Q: What does DFT (r2SCAN) give for rhombohedral Rb₆SiF₁₂ (space group R3̄)?
A: The ΔEf is -2.8 eV atom⁻¹.

Q: What does DFT (r2SCAN) give for orthorhombic YNb₄N₆ (space group Cmcm)?
A: The Vzz(Y) is 6.88 ×10²¹ V/m² and the asymmetry parameter η of the Y EFG tensor is 0.51.

Q: What does DFT (r2SCAN) give for hexagonal La₃Ni₂PtZn₃ (space group P6̄2m)?
A: The La 5d PDOS at EF (states/eV/La atom) is 0.99, the La 4f PDOS at EF (states/eV/La atom) is 0.14, the Ni 3d PDOS at EF (states/eV/Ni atom) is 0.34, the Pt 5d PDOS at EF (states/eV/Pt atom) is 0.21 and the Zn 3d PDOS at EF (states/eV/Zn atom) is 0.009.

Task: estimate the DFT (r2SCAN) result for TiCoPtAl (space group F-43m).
Answer: logarithmic derivative of the magnetic moment with respect to volume 0.17 and bulk modulus under hydrostatic loading 189 GPa

Task: estimate the hybrid DFT (HSE06) result for monoclinic Rb₆Br₅F (space group C2/m).
Answer: computed Eg 5.5 eV

Q: What does DFT (r2SCAN) give for cubic ZrCrCo₄ (space group F4̄3m)?
A: The magnetic moment is 1.6 μB per atom.

Q: What does r2SCAN+rVV10 give for YCl3 (space group C2/m)?
A: The elastic tensor component C44 is 5.0 GPa, the elastic tensor component C55 is 5.1 GPa, the elastic tensor component C66 is 5.8 GPa, the elastic tensor component C15 is -0.2 GPa, the elastic tensor component C25 is -0.7 GPa and the elastic tensor component C35 is -0.6 GPa.

Q: What does r2SCAN shifted to the HSE06 gap give for orthorhombic YNbRh₂Bi₂ (space group Pmn2₁)?
A: The zero-frequency electronic refractive index is 4.25, the high-frequency dielectric constant ε∞ is 18.1, the index of refraction n for 589 nm light is 5.87, the long-wavelength birefringence is 0.028, the birefringence Δn at 589 nm is 0.176 and the direct absorption edge (α = 1 μm⁻¹) is 1.50 eV.

Q: What does r2SCAN+rVV10 give for monoclinic C₁₆H₁₃NO₅S₂Se (space group P2₁)?
A: The splitting of the top two valence bands is 0.00 eV.

Task: estimate the DFT (r2SCAN) result for orthorhombic TaCoGe (space group Pnma).
Answer: elastic tensor component C44 119 GPa, elastic tensor component C55 127 GPa and elastic tensor component C66 156 GPa

Task: estimate the DFT (r2SCAN) result for Cu8Al2Ge (space group C2/m).
Answer: 4p orbital population per Ge atom (occupied states) 3.5 and band center ε_4p − EF of occupied Ge states -4.29 eV

Task: estimate the r2SCAN+rVV10 result for tetragonal CaPdBi₂ (space group P4/nmm).
Answer: interband ε2 at 3 eV 8.1 and interband ε2 at 5 eV 5.8